First-principles data

With PET-OMat-S (machine-learned potential), we obtain for Ru3CuZn4 (Cmcm) (remark: without LO-TO splitting) a top optical phonon of 255 cm⁻¹.

Calculations on PtGe (P63/mmc) (on the lattice of ZrGe) with HSE06 yield a density of states within about 0.2 eV of the Fermi level of 0.377 states/eV per atom.